Computed values

Co3Te4 (Fd-3m) / MACE-MPA-0 (machine-learned potential) / enthalpy of formation: -0.16 eV atom⁻¹
Zn6S3Se2Te (P3m1) / PET-MAD-S 1.6 (machine-learned potential) / enthalpy of formation: -0.86 eV atom⁻¹
CoNiIn (P3m1) / DFT-LDA (remark: doubtful: it includes the strain energy of another functional's geometry) / enthalpy of formation: 0.08 eV atom⁻¹
Au4Ag5Sn3 (P3m1) / DFT (PBEsol) / enthalpy of formation: -0.07 eV atom⁻¹